Q: What does r2SCAN give for a H$_\text{i}$[0] center in Ta$_3$Mo$_2$ (I4/mmm, no. 139) (25-atom cell, Mo-rich)?
A: The formation energy is -0.3 eV.

Task: estimate the HSE06 result for the Ta$_4$CoSi(101) surface (P4/mcc, no. 124) (5.8 Å film).
Answer: density of states within about 0.2 eV of the Fermi level 0.480 states/eV per atom

Q: What does PBEsol give for AgAuTe (C2/m, no. 12)?
A: The lattice constant a is 7.521 Å, the lattice constant b is 6.660 Å, the lattice constant c is 5.637 Å and the β of the conventional cell is 101.0 °.

Q: What does PBEsol give for a film, in (100) orientation, of PdZrSb$_2$ (about 8 Å thick (on the ordered crystal's own axes), with As for the outermost Sb)?
A: The calculated band gap is 0.0 eV.

Q: What does PBEsol give for the (11-20) surface of Hf2ZrNbN4 (P-6m2) (6.2 Å film)?
A: The work function is 4.0 eV.

Task: estimate the HISS result for a two-dimensional (2D) nanosheet of YPSe$_4$ (P-1, no. 2) (2 layers) (remark: doubtful: the result may have an error that comes from the set-up or the analysis).
Answer: electron effective mass 1.22 electron masses

Task: estimate the HSE06 result for a Se$_\text{Cl}$ center (6-fold site) in Cs$_2$InCl$_5$ (P4/mmm, no. 123) (1 in 20).
Answer: calculated widest gap near the Fermi level 1.867 eV, calculated gap between filled and empty levels 1.532 eV, net spin moment of the cell 1 μB and largest spin moment on one atom 0.531 μB

Task: estimate the r2SCAN result for a Sc$_\text{Ta}$ center in TaMoN (P4/nmm, no. 129) (1 in 8).
Answer: substitution energy -1.7 eV

Q: What does PBEsol give for a neutral In vacancy (next to 4 P) in In2Ga4P5Sb (Cm) (36-atom cell)?
A: The mean outward shift of the defect site's first shell of neighbours is -0.239 Å and the largest shift of a host atom is 0.334 Å.

Q: What does r2SCAN give for the (101) surface of Ti5Mn4Fe (P4/mmm) (5.8 Å film) (remark: doubtful)?
A: The density of states within about 0.2 eV of the Fermi level is 0.794 states/eV per atom, the spin polarisation near the Fermi level is -31.16 % and the largest spin moment on one atom is 4.064 μB.

Task: estimate the r2SCAN result for S substituting for Cl (site 2 of 2) in Cs4Cl3Br (Cmmm) (1 in 12).
Answer: net spin moment of the cell 1 μB and largest spin moment on one atom 0.903 μB

Task: estimate the PBEsol result for SrCa4S5 (C2/m).
Answer: hole mass (harmonic mean over directions) 0.478 m_e, shear modulus (Hill average) 39.90 GPa, Young's modulus (Hill average) 97.84 GPa, Poisson's ratio (Hill average) 0.226 and longitudinal speed of sound in a polycrystal 6.209 km/s

Task: estimate the HSE06 result for a Zn$_\text{Ag}$ center in Au$_3$Ag$_2$Bi$_3$ (P6$_3$/mcm, no. 193) (1 in 8).
Answer: substitution energy 0.0 eV

Task: estimate the SG4 result for Ba2TiS3Se (Immm) (remark: doubtful: it includes the strain energy of another functional's geometry).
Answer: formation energy -1.7 eV per atom

Task: estimate the HSE06 result for Y$_6$SnP$_2$S$_3$ (P-1, no. 2).
Answer: density of states within about 0.4 eV of the Fermi level 0.258 states/eV per atom

Task: estimate the HSE06 result for Nb$_4$TaIr$_{11}$ (Amm2, no. 38) (close pair) (remark: doubtful: it includes the strain energy of another functional's geometry).
Answer: interaction energy of the pair (negative for attraction) 0.341 eV

Task: estimate the PBEsol+DMFT result for a (100) film of Ir2CoZn (about 9 Å thick, with Mn for the outermost Co).
Answer: calculated band gap 0.0 eV

Task: estimate the PBEsol+DMFT result for the W$_2$Fe$_3$P(10-10) surface (P6$_3$/mmc, no. 194) (8.2 Å film).
Answer: largest lasting moment of a d shell in the paramagnet 1.800 μB, largest instantaneous moment of a d shell 2.335 μB and mass enhancement of the quasiparticles 2.352

Q: What does PBEsol give for an In$_\text{Zn}$ center in Zn$_2$SbNi$_3$O$_8$ (R-3m, no. 166) (1 in 4) (remark: not the ground state)?
A: The substitution energy is 0.3 eV.

Q: What does AM05 give for a Ni$_\text{Co}$ center in LaCoC$_2$ (Cc, no. 9) (1 in 8) (remark: doubtful: it includes the strain energy of another functional's geometry)?
A: The substitution energy is 0.0 eV.

Task: estimate the r2SCAN result for La$_4$AsN$_3$ (Pm-3m, no. 221) (remark: doubtful: the cell and its end members may not have kept one structure).
Answer: energy of mixing from LaN and LaAs in the Fm-3m structure 346.2 meV/atom

Q: What does HSE06 give for an Au$_\text{Ni}$ center (site 2 of 4) in MnFe$_6$Ni$_7$ (P4/mmm, no. 123) (14.3% Au) (remark: doubtful)?
A: The net spin moment of the cell is 26.61 μB.

Q: What does PBEsol give for the (010) surface of BaCaFeN2 (C2/m) (9.9 Å film) (remark: not the ground state)?
A: The density of states within about 0.2 eV of the Fermi level is 0.365 states/eV per atom, the spin polarisation near the Fermi level is 53.76 % and the largest spin moment on one atom is 1.379 μB.

Q: What does HSE06 give for the NaCuC$_2$(110) surface (P4/mmm, no. 123) (7.9 Å film)?
A: The calculated band gap is 2.6 eV.